3C-carborundum, Sr_C defect, q = +4, without phonon-carrier scattering / PBEsol (partly with r2SCAN force constants) + T-matrix and Boltzmann transport (remark: the same calculation in r2SCAN missed its lab check on dopants that give free carriers; the defect's scattering is probably a little low; from a small supercell, whose images affect the defect strongly; rough, as an atom is too loosely held to be harmonic) / κph (T = 300 K, n_def = 1 × 10¹⁷ cm⁻³): 481 W/m·K / phonon thermal conductivity at 300 K and a defect density of 1 × 10¹⁸ cm⁻³: 467 W/m·K / phonon thermal conductivity at 300 K and a defect density of 1 × 10¹⁹ cm⁻³: 374 W/m·K / κph (T = 300 K, N_def = 1 × 10²⁰ cm⁻³): 161 W/m·K
rutile tin(IV) oxide, P_Sn defect, defect charge +1, concentration 1e20 cm⁻³, carrier-phonon scattering not included / HSE06 (partly with r2SCAN force constants) + T-matrix and Boltzmann transport (remark: the same calculation in r2SCAN missed its lab check on dopants that give free carriers; the defect's scattering is probably a little low) / lattice thermal conductivity perpendicular to the c axis at 300 K: 31.7 W/m·K / κL ∥ c at 300 K: 45.6 W/m·K
zinc-blende indium monophosphide, Cu_In defect, defect charge -2, concentration 1e20 cm⁻³, carrier-phonon scattering not included / PBEsol (partly with r2SCAN force constants) + T-matrix and Boltzmann transport (remark: the same calculation in r2SCAN missed its lab check on dopants that give free carriers; the defect's scattering is probably a little low; the change in the bonds probably reaches beyond the atoms calculated) / lattice thermal conductivity (T = 300 K, boundary mean free path Λb = 20 nm): 3.87 W/m·K / lattice thermal conductivity (T = 300 K, boundary mean free path Λb = 100 nm): 8.87 W/m·K / lattice thermal conductivity (T = 300 K, boundary mean free path Λb = 1000 nm): 19.0 W/m·K
wurtzite aluminium nitride (P6_3mc, #186), O_i defect, neutral defects, 1 × 10²⁰ cm⁻³, directionally averaged / PBEsol (partly with r2SCAN force constants) + T-matrix and Boltzmann transport (remark: the same calculation in r2SCAN missed its lab check) / κL (300 K, massless defect, IFC perturbation only): 197 W/m·K
carbon (C) (Fd-3m, #227), O_C defect, charge state +1, 1 unpaired electron, free-carrier scattering neglected, defect concentration 1 × 10²⁰ cm⁻³ / r2SCAN + T-matrix and Boltzmann transport (remark: this method missed its lab check on dopants that give free carriers; leaves out scattering by the defect's spin or reorientation) / lattice thermal conductivity (T = 300 K, boundary mean free path Λb = 20 nm): 63.7 W/m·K / lattice thermal conductivity (T = 300 K, boundary mean free path Λb = 100 nm): 176 W/m·K / lattice thermal conductivity (T = 300 K, boundary mean free path Λb = 1000 nm): 403 W/m·K
zinc-blende AlAs (F-43m), In on Al's site, neutral, 1e20 defects/cm³ / HSE06 (partly with r2SCAN force constants) + T-matrix and Boltzmann transport (remark: the same calculation in r2SCAN missed its lab check) / κL (300 K, defect mass perturbation only): 42.8 W/m·K / lattice thermal conductivity κL at 300 K including only the force-constant perturbation of the defect: 77.0 W/m·K
wurtzite BeO (P63mc), Si on Be's site, neutral, 1e20 defects/cm³, averaged over directions / r2SCAN + T-matrix and Boltzmann transport (remark: this method missed its lab check) / lattice thermal conductivity (T = 300 K, boundary mean free path Λb = 20 nm): 39.3 W/m·K / lattice thermal conductivity (T = 300 K, boundary mean free path Λb = 100 nm): 74.3 W/m·K / lattice thermal conductivity (T = 300 K, boundary mean free path Λb = 1000 nm): 103 W/m·K
IGZO (ZnInGaO4) (R3m, #160), Mg_Zn defect, ordered structure, neutral charge state, defect concentration 1×10²⁰ cm⁻³ / HSE06 (partly with r2SCAN force constants) + T-matrix and Boltzmann transport (remark: the same calculation in r2SCAN missed its lab check; the real, disordered material conducts heat much less well) / lattice thermal conductivity perpendicular to the c axis at 300 K: 26.5 W/m·K / κL ∥ c at 300 K: 19.1 W/m·K
beta-trisilicon tetranitride (P6_3/m, #176), Sb_Si defect, orientationally averaged, -1 charge state, Sb displaced on relaxation into an interstitial–vacancy-like pair, without phonon–carrier scattering / r2SCAN + T-matrix and Boltzmann transport (remark: this method missed its lab check on dopants that give free carriers; the defect's scattering is probably a little low; rough, as it's largely extrapolated to long waves; this method makes the pure crystal's conductivity far too high) / kL (300 K, defect conc. 1e21 cm⁻³): 21.2 W/m·K
zinc-blende gallium monoarsenide, Bi_As defect, charge q = 0, n_def = 1×10²⁰ cm⁻³ / PBEsol (partly with r2SCAN force constants) + T-matrix and Boltzmann transport (remark: the same calculation in r2SCAN missed its lab check) / κL (300 K, defect mass perturbation only): 22.3 W/m·K / lattice thermal conductivity κL at 300 K including only the force-constant perturbation of the defect: 30.4 W/m·K
α-aluminium oxide (R-3c, #167), Ga_Al defect, neutral defects, 1 × 10²⁰ cm⁻³, directionally averaged / r2SCAN + T-matrix and Boltzmann transport (remark: this method missed its lab check) / lattice thermal conductivity (T = 300 K, boundary mean free path Λb = 20 nm): 12.0 W/m·K / lattice thermal conductivity (T = 300 K, boundary mean free path Λb = 100 nm): 19.3 W/m·K / lattice thermal conductivity (T = 300 K, boundary mean free path Λb = 1000 nm): 28.3 W/m·K
beta-gallia, As_O defect, three-coordinate oxygen site bonded to two tetrahedral gallium atoms, defect charge +1, 1 × 10²⁰ defects per cm³, scattering by free carriers excluded, orientationally averaged / r2SCAN + T-matrix and Boltzmann transport (remark: this method missed its lab check on dopants that give free carriers; the defect's scattering is probably a little low) / lattice thermal conductivity κL at 300 K including only the force-constant perturbation of the defect: 14.2 W/m·K
zinc-blende gallium monophosphide (F-43m, #216), Sb_Ga defect, defect charge +2, concentration 1e20 cm⁻³, carrier-phonon scattering not included / r2SCAN + T-matrix and Boltzmann transport (remark: this method missed its lab check on dopants that give free carriers; the defect's scattering is probably a little low) / lattice thermal conductivity (T = 300 K, boundary mean free path Λb = 20 nm): 6.56 W/m·K / lattice thermal conductivity (T = 300 K, boundary mean free path Λb = 100 nm): 15.3 W/m·K / lattice thermal conductivity (T = 300 K, boundary mean free path Λb = 1000 nm): 33.5 W/m·K
wurtzite zinc monoxide, Nb_Zn defect, defects of charge +3 at 1×10²⁰ cm⁻³, no scattering by free electrons or holes, mean over crystal directions / HSE06 (partly with r2SCAN force constants) + T-matrix and Boltzmann transport (remark: the same calculation in r2SCAN missed its lab check on dopants that give free carriers; the defect's scattering is probably a little low; the change in the bonds probably reaches beyond the atoms calculated) / lattice thermal conductivity κL at 300 K including only the force-constant perturbation of the defect: 28.4 W/m·K
zinc-blende InAs (F-43m), Li on In's site, charge -2, no free-carrier scattering / HSE06 (partly with r2SCAN force constants) + T-matrix and Boltzmann transport (remark: the same calculation in r2SCAN missed its lab check on dopants that give free carriers; the defect's scattering is probably a little low; the change in the bonds probably reaches beyond the atoms calculated) / κph (T = 300 K, n_def = 1 × 10¹⁷ cm⁻³): 27.2 W/m·K / phonon thermal conductivity at 300 K and a defect density of 1 × 10¹⁸ cm⁻³: 26.8 W/m·K / phonon thermal conductivity at 300 K and a defect density of 1 × 10¹⁹ cm⁻³: 23.8 W/m·K / κph (T = 300 K, N_def = 1 × 10²⁰ cm⁻³): 13.9 W/m·K / kL (300 K, defect conc. 1e21 cm⁻³): 5.62 W/m·K
rutile GeO2 (P42/mnm), Sb on Ge's site, charge +1, no free-carrier scattering, 1e20 defects/cm³ / PBEsol (partly with r2SCAN force constants) + T-matrix and Boltzmann transport (remark: the same calculation in r2SCAN missed its lab check on dopants that give free carriers; the defect's scattering is probably a little low) / lattice thermal conductivity perpendicular to the c axis at 300 K: 33.7 W/m·K / κL ∥ c at 300 K: 55.1 W/m·K
magnesium monoxide (MgO) (Fm-3m, #225), N_O defect, charge state +1, 2 unpaired electrons, free-carrier scattering neglected, defect concentration 1 × 10²⁰ cm⁻³ / r2SCAN + T-matrix and Boltzmann transport (remark: this method missed its lab check on dopants that give free carriers; the defect's scattering is probably a little low; leaves out scattering by the defect's spin or reorientation) / lattice thermal conductivity κL at 300 K including only the force-constant perturbation of the defect: 40.5 W/m·K
baddeleyite (zirconium oxide), H_i defect, defects of charge +1 at 1×10²⁰ cm⁻³, no scattering by free electrons or holes, mean over crystal directions / r2SCAN + T-matrix and Boltzmann transport (remark: this method missed its lab check on dopants that give free carriers; the defect's scattering is probably a little low; the host's anharmonic force constants fit less well than usual) / lattice thermal conductivity (T = 300 K, boundary mean free path Λb = 20 nm): 5.02 W/m·K / lattice thermal conductivity (T = 300 K, boundary mean free path Λb = 100 nm): 7.37 W/m·K / lattice thermal conductivity (T = 300 K, boundary mean free path Λb = 1000 nm): 9.61 W/m·K
wurtzite gallium mononitride (P6_3mc, #186), Zn_Ga defect, charge state -1, free-carrier scattering neglected, directionally averaged / HSE06 (partly with r2SCAN force constants) + T-matrix and Boltzmann transport (remark: the same calculation in r2SCAN missed its lab check on dopants that give free carriers; the defect's scattering is probably a little low) / κph (T = 300 K, n_def = 1 × 10¹⁷ cm⁻³): 239 W/m·K / phonon thermal conductivity at 300 K and a defect density of 1 × 10¹⁸ cm⁻³: 238 W/m·K / phonon thermal conductivity at 300 K and a defect density of 1 × 10¹⁹ cm⁻³: 231 W/m·K / κph (T = 300 K, N_def = 1 × 10²⁰ cm⁻³): 190 W/m·K / kL (300 K, defect conc. 1e21 cm⁻³): 108 W/m·K
BN (F-43m), Mo on B's site, charge +1, 2 unpaired electrons, no free-carrier scattering, 1e20 defects/cm³ / PBEsol (partly with r2SCAN force constants) + T-matrix and Boltzmann transport (remark: the same calculation in r2SCAN missed its lab check on dopants that give free carriers; the defect's scattering is probably a little low; leaves out scattering by the defect's spin or reorientation; from a small supercell, whose images affect the defect strongly) / lattice thermal conductivity κL at 300 K including only the force-constant perturbation of the defect: 365 W/m·K
diamond cubic Si (Fd-3m), O on Si's site, neutral, O relaxed off the site, like an interstitial beside a vacancy, 1e20 defects/cm³ / HSE06 (partly with r2SCAN force constants) + T-matrix and Boltzmann transport (remark: the same calculation in r2SCAN missed its lab check; from a small supercell, whose images affect the defect strongly) / κL (300 K, defect mass perturbation only): 161 W/m·K / lattice thermal conductivity κL at 300 K including only the force-constant perturbation of the defect: 51.6 W/m·K
aluminium antimonide (AlSb) (F-43m, #216), Cu_Al defect, defect charge -2, concentration 1e20 cm⁻³, carrier-phonon scattering not included / PBEsol (partly with r2SCAN force constants) + T-matrix and Boltzmann transport (remark: the same calculation in r2SCAN missed its lab check on dopants that give free carriers; the defect's scattering is probably a little low) / lattice thermal conductivity κL at 300 K including only the force-constant perturbation of the defect: 33.3 W/m·K
zinc-blende Ge0.5Si0.5, Zn_i defect, ordered structure, neutral charge state, defect concentration 1×10²⁰ cm⁻³ / HSE06 (partly with r2SCAN force constants) + T-matrix and Boltzmann transport (remark: the same calculation in r2SCAN missed its lab check; from a small supercell, whose images affect the defect strongly; the real, disordered material conducts heat much less well) / lattice thermal conductivity (T = 300 K, boundary mean free path Λb = 20 nm): 7.92 W/m·K / lattice thermal conductivity (T = 300 K, boundary mean free path Λb = 100 nm): 15.9 W/m·K / lattice thermal conductivity (T = 300 K, boundary mean free path Λb = 1000 nm): 28.2 W/m·K